optB88-vdW gives AgCd<sub>2</sub>AlSe<sub>4</sub> in I-42m an E<sub>f</sub> of -0.65 eV/atom.
r2SCAN gives Ba3SiSe2S2O in Cm an E<sub>f</sub> of -2.12 eV/atom.
LDA gives La<sub>2</sub>GaSbTe<sub>6</sub> in Cm an E<sub>f</sub> of -0.74 eV/atom.
HSE06 predicts that ordered Ba<sub>0.25</sub>Sr<sub>0.75</sub>LiSb in C2/m has an E<sub>f</sub> of -1.09 eV/atom.